crystal; case; functional; remark; result
the aqueous oxidation of the Si-H bond of Si(SiH3)3-H (a cluster model of silicon) by H2O2 with F⁻; 3 further explicit waters, etchant at 1 mol/L, its parts already together, a second alternative to the lowest path found, one-step oxidation; LC-ωPBE-D3(BJ)/SMD//B3LYP-D4; this method missed its lab check; Gibbs free energy barrier at 25 °C (largest rise from the reactants or any preceding minimum) 160.1 kJ mol⁻¹
ethylenediamine-assisted hydrolysis of the Si–O bond in Si(OH)3-OSiH3 (SiO2 cluster model) in aqueous solution; with 3 extra explicit water molecules and 1 M etchant, via an associative route; PBE0-D3(BJ)/SMD//B3LYP-D4; this method missed its lab check; "Gibbs free energy barrier at 25 °C (largest rise from the reactants or any preceding minimum) 57.7 kJ mol⁻¹; base-10 logarithm of the per-bond Eyring rate in s⁻¹ at 25 °C and an etchant concentration of 1 mol L⁻¹ 2.7"
Si–N scission reaction between F⁻ and a water-solvated silicon nitride cluster (SiF3-NHSiH3); 1 further explicit water, etchant at 1 mol/L, associative path; ωB97M-V/SMD//B3LYP-D4; "this method missed its lab check; another path, with a much lower barrier, may be taken instead; with so few waters the separated reactants lie too high, so the etchant seems too reactive; ωB97M-V's Si-N barriers are far below those from measured etch rates"; "Gibbs free energy barrier at 25 °C (largest rise from the reactants or any preceding minimum) 70.5 kJ mol⁻¹; base-10 logarithm of the per-bond Eyring rate in s⁻¹ at 25 °C and an etchant concentration of 1 mol L⁻¹ 0.4"
Si–O bond cleavage in the silicon cluster model Si(SiH3)3-OH by HF in aqueous solution; with 3 extra explicit water molecules and 1 M etchant, via an associative route; PBE0-D3(BJ)/SMD//B3LYP-D4; this method missed its lab check; "Gibbs free energy barrier at 25 °C (largest rise from the reactants or any preceding minimum) 69.1 kJ mol⁻¹; base-10 logarithm of the per-bond Eyring rate in s⁻¹ at 25 °C and an etchant concentration of 1 mol L⁻¹ 0.7"
Si–N scission reaction between F⁻ and a water-solvated silicon nitride cluster (Si(NH2)2F-NHSiH3); with 2 extra explicit water molecules and 1 M etchant, via an associative route other than the lowest route identified; LC-ωPBE-D3(BJ)/SMD//B3LYP-D4; "this method missed its lab check; ωB97M-V's Si-N barriers are far below those from measured etch rates"; Gibbs free energy barrier at 25 °C (largest rise from the reactants or any preceding minimum) 77.4 kJ mol⁻¹
H2O2-mediated Sn–O bond scission in the SnO2 model cluster Sn(OH)3-OSn(OH)3 in water without cleavage of the etchant's O–O bond; 3 additional explicit waters, etchant concentration 1 mol/L, via initial coordination of the entering group to the metal; r2SCAN-D4/SMD//B3LYP-D4; "this method missed its lab check; the metal has fewer neighbors than in many solids, so may react far more easily than its film; the metal may hold too few waters; ωB97M-V's barriers on metals are below measured ones; forms with a further bridge, which can be much lower, were left out"; "Gibbs free energy barrier at 25 °C (largest rise from the reactants or any preceding minimum) 48.9 kJ mol⁻¹; base-10 logarithm of the per-bond Eyring rate in s⁻¹ at 25 °C and an etchant concentration of 1 mol L⁻¹ 4.2"
the aqueous oxidation of the Ge-Ge bond of Ge(GeH3)F2-GeH3 (a cluster model of germanium) by H2O2; 3 further explicit waters, etchant at 1 mol/L, multistep oxidation; PBE0-D3(BJ)/SMD//B3LYP-D4; "this method missed its lab check; ωB97M-V's barriers for Ge and SiGe are far above those from measured etch rates"; "Gibbs free energy barrier at 25 °C (largest rise from the reactants or any preceding minimum) 106.3 kJ mol⁻¹; base-10 logarithm of the per-bond Eyring rate in s⁻¹ at 25 °C and an etchant concentration of 1 mol L⁻¹ -5.8"
hydrolytic cleavage of the scandium–oxygen bond of the Sc2O3 model compound ScF2(H2O)-OSc(OH)2(H2O) by H2O in an aqueous medium; model with 3 extra explicit waters, bond hydrolysis in pure water; ωB97M-V/SMD//B3LYP-D4; "this method missed its lab check; the metal has fewer neighbors than in many solids, so may react far more easily than its film; the metal may hold too few waters; ωB97M-V's barriers on metals are below measured ones; forms with a further bridge, which can be much lower, were left out"; "Gibbs free energy barrier at 25 °C (largest rise from the reactants or any preceding minimum) 56.7 kJ mol⁻¹; log10 of the Eyring rate constant per bond (s⁻¹) in pure water at 25 °C 2.9"
the aqueous cleavage of the Si-O bond of Si(OH)3-OSi(OH)3 (a cluster model of SiO2) by acetic acid; 3 further explicit waters, etchant at 1 mol/L, associative path; LC-ωPBE-D3(BJ)/SMD//B3LYP-D4; this method missed its lab check; "Gibbs free energy barrier at 25 °C (largest rise from the reactants or any preceding minimum) 77.2 kJ mol⁻¹; base-10 logarithm of the per-bond Eyring rate in s⁻¹ at 25 °C and an etchant concentration of 1 mol L⁻¹ -0.7"
Si–Si bond rupture on H₂O attack in aqueous medium (silicon represented by the cluster SiH2(OH)–SiH2SiH3); competing associative path, not the lowest found, 3 extra explicit waters, pure water; LC-ωPBE-D3(BJ)/SMD//B3LYP-D4; this method missed its lab check; Gibbs free energy barrier at 25 °C (largest rise from the reactants or any preceding minimum) 111.1 kJ mol⁻¹
aqueous cleavage of the Si-Si bond of SiH-Si across the dimer of a nine-atom cage cut from Si(100) and capped with H (a cluster model of silicon) by F⁻; with 3 extra explicit water molecules and 1 M etchant, via an associative route other than the lowest route identified; ωB97M-V/C-PCM//B3LYP-D4; "this method missed its lab check; rough, as a constrained structure stands in for a saddle"; Gibbs free energy barrier at 25 °C (largest rise from the reactants or any preceding minimum) 77.0 kJ mol⁻¹
aqueous Si-C bond breaking with water as the reactant (Si(OH)F2-CH2SiH3 cluster for SiC or SiCO); 3 additional explicit water molecules, pure water, associative mechanism; LC-ωPBE-D3(BJ)/SMD//B3LYP-D4; this method missed its lab check; "Gibbs free energy barrier at 25 °C (largest rise from the reactants or any preceding minimum) 159.3 kJ mol⁻¹; log10 of the Eyring rate constant per bond (s⁻¹) in pure water at 25 °C -15.1"
the aqueous cleavage of the Si-N bond of SiCl(OH)2-NHSiH3 (a cluster model of nitride with leftover Cl) by F⁻; 3 further explicit waters, etchant at 1 mol/L, associative path; PBE0-D3(BJ)/SMD//B3LYP-D4; "this method missed its lab check; a lower path may exist; ωB97M-V's Si-N barriers are far below those from measured etch rates"; "Gibbs free energy barrier at 25 °C (largest rise from the reactants or any preceding minimum) 78.3 kJ mol⁻¹; base-10 logarithm of the per-bond Eyring rate in s⁻¹ at 25 °C and an etchant concentration of 1 mol L⁻¹ -0.9"
aqueous cleavage of the Sn-O bond of Sn(CH3)(OH)2-OSn(OH)2CH3 (a cluster model of a tin-oxo resist) by acid hydrolysis with H3O⁺; 3 additional explicit water molecules, 1 M etchant, hydrolysis; PBE0-D3(BJ)/SMD//B3LYP-D4; "this method missed its lab check; rough, as its top isn't a saddle; the metal has fewer neighbors than in many solids, so may react far more easily than its film; the metal may hold too few waters; ωB97M-V's barriers on metals are below measured ones; forms with a further bridge, which can be much lower, were left out"; "Gibbs free energy barrier at 25 °C (largest rise from the reactants or any preceding minimum) 14.7 kJ mol⁻¹; base-10 logarithm of the per-bond Eyring rate in s⁻¹ at 25 °C and an etchant concentration of 1 mol L⁻¹ 10.2"
the aqueous cleavage of the In-P bond of In(OH)2(H2O)-PH2 (a cluster model of InP) by water; 4 further explicit waters, in pure water, hydrolysis; PBE0-D3(BJ)/SMD//B3LYP-D4; "this method missed its lab check; rough, as its top isn't a saddle; the metal has fewer neighbors than in many solids, so may react far more easily than its film; the metal may hold too few waters; ωB97M-V's barriers on metals are below measured ones"; "Gibbs free energy barrier at 25 °C (largest rise from the reactants or any preceding minimum) 116.2 kJ mol⁻¹; log10 of the Eyring rate constant per bond (s⁻¹) in pure water at 25 °C -7.6"
Si(OH)F2–OSiH3 + H2O (aqueous Si–O cleavage assisted by NH3, SiO2 cluster model); with 3 extra explicit water molecules and 1 M etchant, via an associative route; PBE0-D3(BJ)/SMD//B3LYP-D4; this method missed its lab check; "Gibbs free energy barrier at 25 °C (largest rise from the reactants or any preceding minimum) 55.6 kJ mol⁻¹; base-10 logarithm of the per-bond Eyring rate in s⁻¹ at 25 °C and an etchant concentration of 1 mol L⁻¹ 3.1"
oxidation of the Ge–Si bond in the SiGe cluster model GeH2(SiH3)-SiH3 by HO2⁻ in water; oxidation via a stepwise pathway, no additional explicit solvent water, etchant at 1 M; PBE0-D3(BJ)/SMD//B3LYP-D4; "this method missed its lab check; with so few waters the separated reactants lie too high, so the etchant seems too reactive; ωB97M-V's barriers for Ge and SiGe are far above those from measured etch rates"; "activation free energy at 25 °C (largest rise from the reactants or any earlier minimum, on or off the pathway) 30.2 kJ mol⁻¹; base-10 logarithm of the per-bond Eyring rate in s⁻¹ at 25 °C and an etchant concentration of 1 mol L⁻¹ 7.5"
Si-N bond breaking by 2 HF (aqueous, Si3N4 cluster model SiF3-NHSiH3); associative reaction path, 1 M etchant as a preformed complex, 3 added explicit waters; DLPNO-CCSD(T)/CBS//B3LYP-D4 plus ωB97M-V/SMD solvation; "this method missed its lab check; rough, as its top isn't a saddle; ωB97M-V's Si-N barriers are far below those from measured etch rates"; "Gibbs free energy barrier at 25 °C (largest rise from the reactants or any preceding minimum) 40.9 kJ mol⁻¹; log10 of the reaction rate per bond in 1/s from the Eyring equation at 25 °C with the preassociated etchant complex at 1 M 5.6"
the aqueous oxidation of the In-As bond of In(OH)2(H2O)-AsH2 (a cluster model of InAs) by HO2⁻; 3 further explicit waters, etchant at 1 mol/L, multistep oxidation; ωB97M-V/C-PCM//B3LYP-D4; "this method missed its lab check; probably too high, as this functional overestimates saddles with a long O-O bond; the metal has fewer neighbors than in many solids, so may react far more easily than its film; the metal may hold too few waters; ωB97M-V's barriers on metals are below measured ones"; "Gibbs free energy barrier at 25 °C (largest rise from the reactants or any preceding minimum) 119.6 kJ mol⁻¹; base-10 logarithm of the per-bond Eyring rate in s⁻¹ at 25 °C and an etchant concentration of 1 mol L⁻¹ -8.2"
aqueous cleavage of the Si-O bond of Si(OH)3-OSO2OH (a cluster model of SiO2 in sulfuric acid) by water; 3 additional explicit water molecules, pure water, associative mechanism; r2SCAN-D4/SMD//B3LYP-D4; this method missed its lab check; "Gibbs free energy barrier at 25 °C (largest rise from the reactants or any preceding minimum) 35.9 kJ mol⁻¹; log10 of the Eyring rate constant per bond (s⁻¹) in pure water at 25 °C 6.5"
Si–Br cleavage reaction of SiH3-Br with OH⁻ in water; 3 additional explicit water molecules, 1 M etchant, direct pathway without adduct formation; ωB97M-V/C-PCM//B3LYP-D4; "this method missed its lab check; rough, as its top isn't a saddle"; "Gibbs free energy barrier at 25 °C (largest rise from the reactants or any preceding minimum) 33.2 kJ mol⁻¹; base-10 logarithm of the per-bond Eyring rate in s⁻¹ at 25 °C and an etchant concentration of 1 mol L⁻¹ 7.0"
rupture of the Si–O bond in the SiF2-O moiety of the SiF2O(SiH2O) ring (a cluster mimicking strained SiO2) by HF in aqueous medium; associative pathway, second alternative to the lowest one located, 3 additional explicit waters, etchant concentration 1 mol/L; LC-ωPBE-D3(BJ)/SMD//B3LYP-D4; "this method missed its lab check; rough, as a constrained structure stands in for a saddle"; Gibbs free energy barrier at 25 °C (largest rise from the reactants or any preceding minimum) 41.5 kJ mol⁻¹
aqueous HO2⁻ oxidation of the Ge–Si bond in SiGe below its native oxide (modeled by the cluster Ge(OSiH3)3-SiH3); 3 addl. explicit H2O, 1 M etchant, alt. path (not lowest found), stepwise oxidation; ωB97M-V/C-PCM//B3LYP-D4; "this method missed its lab check; rough, as a constrained structure stands in for a saddle; the vibrations don't confirm a saddle; ωB97M-V's barriers for Ge and SiGe are far above those from measured etch rates"; Gibbs free energy barrier at 25 °C (largest rise from the reactants or any preceding minimum) 78.4 kJ mol⁻¹
the aqueous cleavage of the Si-O bond of Si(OSiH3)2(CH3)-OSiH3 (a cluster model of a low-k organosilicate) by water (helped by H2SO4); 3 further explicit waters, etchant at 1 mol/L, its parts already together, an alternative to the lowest path found, associative path; PBE0-D3(BJ)/SMD//B3LYP-D4; this method missed its lab check; Gibbs free energy barrier at 25 °C (largest rise from the reactants or any preceding minimum) 100.7 kJ mol⁻¹